Computed values

At the HSE06 hybrid DFT level, the (11-20) In2PAs surface (R3m) (slab thickness = 8.6 Å) shows an ionisation energy of 5.4 eV.

At the DFT (PBEsol) level, the (100) CsKH2F4 surface (I422) (slab thickness = 8.9 Å) (remark: doubtful: the cells may differ in a second way, such as a distortion that only some of them made, so their differences needn't come from the stated change) shows an ionisation energy of 7.5 eV.

According to r2SCAN+D4, a 2D slab of In3GaSe3S (Cm) (2-layer slab) (remark: doubtful) has an ionisation energy of 5.8 eV.

At the RPBE level, Sb substituting for S in a sheet of In2SeS (25% Sb) shows an ionisation energy of 5.5 eV.

At the DFT (PBEsol) level, the (0001) hexagonal Na3Bi surface (P63/mmc) (slab thickness = 9.6 Å) shows an ionisation energy of 2.9 eV.

According to DFT (PBE), the (11-20) surface of In2GaAs3 (P3m1) (4.3 Å film) has an ionisation energy of 5.2 eV.

At the DFT (PBEsol) level, a 2D slab of Ga2TeS (remark: doubtful) shows an ionisation energy of 5.5 eV.

At the DFT (PBE) level, the (110) InTl2GaSe4 surface (P2/m) (slab thickness = 17.0 Å) shows an ionisation energy of 4.6 eV.

At the PBE0@PBE level, the (111) vacancy-ordered double perovskite Cs2PbCl6 surface (slab thickness = 6.3 Å) shows an ionisation energy of 8.4 eV.

At the DFT-LDA level, a (010) film of LaYO3 (about 8 Å thick (on the ordered crystal's own axes)) shows an ionisation energy of 4.6 eV.

At the DFT-LDA level, the (100) surface of GeSiO4 (Cmmm) (12.3 Å film) shows an ionisation energy of 8.3 eV.

According to vdW-DF2, the (010) surface of orthorhombic MgSiN2 (Pna21) (16.2 Å film) has an ionisation energy of 5.6 eV.